DFT results

Within DFT (PBE), K2PbSiTe4 (C2/m, monoclinic) is found to have a shortest distance from Te to its first shell of neighbours of 2.783 Å and a longest distance from Te to its first shell of neighbours of 2.838 Å. Ge2BiSb3Te8 (Pm, monoclinic) was studied in DFT (r2SCAN), where its shortest distance from Te to its first shell of neighbours equals 2.722 Å and its longest distance from Te to its first shell of neighbours equals 3.911 Å. A sheet of HfPtS2Te2 (+1% uniaxial strain in its plane, at right angles to a shortest lattice vector) was studied in DFT (PBEsol) (remark: doubtful), where its shortest distance from Te to its first shell of neighbours equals 2.638 Å. HfSnSe2Te2 (Pm, monoclinic) was studied in r2SCAN+D3(BJ), where its shortest distance from Te to its first shell of neighbours equals 2.893 Å and its longest distance from Te to its first shell of neighbours equals 2.952 Å.